Simulation summary

1. Cs₂InGaF₆ (space group R3): r2SCAN+rVV10 density 4.71 g/cm³, energy above competing phases 66 meV/atom, cohesive energy 4.06 eV/atom
2. Sc₂PbC (space group P6₃/mmc), (10-12) surface plane: r2SCAN work function 2.95 eV
3. BiNi₂O₄ (space group Fd-3m): r2SCAN volume 11.9 Å³/atom
4. V₃O₇ (space group P2₁/c): HSE06 calculated least direct gap 1.98 eV
5. α-W2C (space group P-3m1), dilute Cu solute: r2SCAN heat of solution of Cu 1.02 eV, heat of solution of Cu at saturation 1.02 eV, change of volume by one atom of Cu -1.1 Å³, excess of the heat at saturation over that from the element 0.00 eV
6. PbGe₂₄Si₁₁O₇₂ (space group P2), compare: mixture: RPBE band gap in RPBE 2.38 eV
7. Zn₃Sn₂O₇ (space group Cmc2₁): r2SCAN energy of formation -1.70 eV/atom
8. CuZnScO₃ (space group R3m), (10-14) surface plane: r2SCAN surface energy 1.27 J/m2
9. Sc₃B₅O₁₂ (space group Pmna): HSE06 calculated band gap 6.02 eV
10. Cu2FeSiS4 (space group Pmn21), (010) surface: the study of adsorption in HSE06 (starting from r2SCAN's structures) adsorption energy of H by HSE06 1.33 eV
11. ScGa(BO3)2 (space group R-3), neutral O vacancy: r2SCAN change of the net moment by a vacancy 0.00 μB
12. Co₃AlSi₅ (space group Imm2), dilute limit of Ga doping: r2SCAN heat of solution of Ga 0.21 eV, heat of solution of Ga at saturation 0.21 eV, change of volume by one atom of Ga 9.0 Å³, excess of the heat at saturation over that from the element 0.00 eV
13. Ca₄Al₆O₁₃ (space group I-43m): HSEsol calculated least direct gap 5.57 eV, density 2.64 g/cm³, energy above competing phases 61 meV/atom; vs observed: density 2.5 g/cm³ (sodalite type, single crystal, directly measured density)
14. HfSiO (space group P4/nmm): r2SCAN energy of formation -1.93 eV/atom
15. B₂F₄ (space group P2₁/c): r2SCAN+rVV10 net moment 0.00 μB/atom
16. NaDyCu₆O₈ (space group Pm-3): r2SCANh (remark: 4f levels left out) calculated band gap 1.65 eV
17. TiVN₂ (space group R-3m), no spin: r2SCAN volume 9.0 Å³/atom
18. RbIr₄GaAl₂Ge (space group P4/nmm): r2SCAN+rVV10 calculated band gap 0.00 eV
19. Sr₂AuAl₇ (space group P-4m2), hydrogen interstitial: r2SCAN binding energy of one added H atom -0.12 eV, volume that one added H atom takes up 3.0 Å³, change of the cell's net moment with one H atom added 0.00 μB
20. LiB₆C (space group Amm2): r2SCAN density 2.34 g/cm³, energy above competing phases -35 meV/atom, cohesive energy 6.07 eV/atom
21. Rb₄Nb₉O₁₆ (space group C2/m): r2SCAN net moment 0.00 μB/atom
22. LiGaSe₂ (space group P-4m2), (001) surface plane: r2SCAN+rVV10 (remark: may be polar) surface energy 1.21 J/m2
23. MgCdSn2P4 (space group I-4): r2SCAN electronic permittivity by r2SCAN 9.16
24. Pa2ZrN3 (space group P-3m1), (10-12) surface: RPBE adsorption energy of N by RPBE -1.00 eV